First-principles data

loss of Br⁻ from SiFBr3 on gas-phase electron attachment to leave neutral SiFBr2 / r2SCAN-D4//ωB97X-D3(BJ) (remark: not checked against measurements) / reaction threshold energy from thermochemistry at 0 K: 0.51 eV
gas-phase dissociative electron attachment e⁻ + Sn(O)Me → SnMe + O⁻ / ωB97M-V//ωB97X-D3(BJ) (remark: not checked against measurements) / reaction threshold energy from thermochemistry at 0 K: 2.14 eV